crystal; symmetry; method; unscreened Drude plasma energy [eV]; lowest bare plasma energy over all polarisations [eV]; LSPR quality factor −ε′/ε″ (λ = 633 nm); total solar absorptance of an opaque surface [%]; VLT (10 nm film) [%]; width of the hyperbolic frequency range [eV]
BaPd6Au6; Immm; r2SCAN; 4.21; 3.94; 0.35; 39; 34; 0.00